First-principles data

[LAK ΔSCF on r2SCAN geometries] a-InGaZnO4 at a low density of 4.75 g/cm³, O atom (neighbours Ga at 1.89 Å (which has 4 O), Ga at 1.91 Å (4 O), Zn at 1.95 Å (4 O); 2.12 Å from the defect) at an O vacancy (charge +2; the missing O was bonded to 2 In and 1 Ga; nearest metals Ga at 2.0 Å, In at 2.4 Å, Zn at 2.8 Å, Ga at 2.8 Å and In at 2.8 Å) (remark: not checked against measurements; a learned potential made the glass; includes a lasting rearrangement of the glass; without the cell's charged background, about 0.2 eV higher per unit of positive charge): core-level O 1s binding-energy shift (relative to its element's mean in the defect-free film) = 0.52 eV